1. MgO (Fm-3m), B on Mg's site next to Na on Mg's site, charge 0, atom: Na with 6 O at 2.15 to 2.24 Å and 1 B at 2.44 Å, part of the defect: DFT (r2SCAN) Bader charge of Na (ground state) 0.82 e
2. Ta2N (#162), interstitial sodium (Na(i)) diffusion: DFT (r2SCAN) Bader charge of Na (in the lowest state) 0.65 e, magnetic moment of Na (in the lowest state) 0 μB, relaxation volume (in the lowest state) 12.6 Å³, shortest Na-Ta distance (in the lowest state) 2.31 Å, shortest Na-N distance (in the lowest state) 2.38 Å
3. SiC (#186), Na interstitial at the (4,4) quadruple Shockley stacking fault on the (0001) plane, 4H polytype, Zhdanov symbol read towards the Si-terminated face, charge state q = +1: r2SCAN (VASP) Bader charge of Na (on the lowest site near the fault's middle) 0.7 e, shortest Na-C distance (on the lowest site near the fault's middle) 2.087 Å